Calculated properties

Q: What does PBEsol on HSE06 geometries give for an interstitial Ti atom (Tiᵢ) in Si (elemental silicon) (charge +2, spin 1, about C3v symmetry, nucleus: Si with 4 Si at 2.34 to 2.42 Å and 1 Ti at 2.51 Å, 2.51 Å from the atom with the most spin) (remark: the isotropic part lacks core polarization)?
A: The ²⁹Si isotropic hyperfine coupling constant is 3.41 MHz and the b(²⁹Si) (A∥ = a + 2b) is 0.52 MHz.

Q: What does PBEsol on HSE06 geometries give for an interstitial H atom (Hᵢ) in 3C-carborundum (3C polytype, charge 0, spin 1/2, about Cs symmetry, nucleus: Si with 1 H at 1.66 Å and 3 C at 1.82 Å, with the most spin) (remark: this charge is never the stable one; the cell is far too small for this state; the isotropic part lacks core polarization)?
A: The ²⁹Si isotropic hyperfine coupling constant is -30.3 MHz and the b(²⁹Si) (A∥ = a + 2b) is -14.3 MHz.

Task: estimate the PBEsol on HSE06 geometries result for interstitial N in β-Si3N4 in P63/m (charge -2, spin 1/2, about C1 symmetry, nucleus: Si with 5 N at 1.75 to 1.89 Å, 1.83 Å from the atom with the most spin) (remark: this charge is never the stable one; the isotropic part lacks core polarization).
Answer: ²⁹Si isotropic hyperfine coupling constant 3.76 MHz and b(²⁹Si) (A∥ = a + 2b) -2.62 MHz

Task: estimate the r²SCAN on HSE06 geometries result for interstitial Si in alpha-quartz SiO2 in P3221 (charge +3, spin 1/2, about C1 symmetry, nucleus: Si with 4 O at 1.58 to 1.79 Å, part of the defect, 3.64 Å from the atom with the most spin) (remark: this charge is never the stable one; the isotropic part lacks core polarization).
Answer: ²⁹Si isotropic hyperfine coupling constant -9.54 MHz and b(²⁹Si) (A∥ = a + 2b) -1.23 MHz

Task: estimate the PBEsol on HSE06 geometries result for a missing N atom (v_{N}) in Si₂N₂O (disilicon dinitride oxide) in #36 (charge +2, spin 1/2, about C1 symmetry, nucleus: Si with 1 O at 1.59 Å and 2 N at 1.69 to 1.70 Å, with the most spin) (remark: this charge is never the stable one; the isotropic part lacks core polarization).
Answer: ²⁹Si isotropic hyperfine coupling constant -245 MHz and b(²⁹Si) (A∥ = a + 2b) -26.5 MHz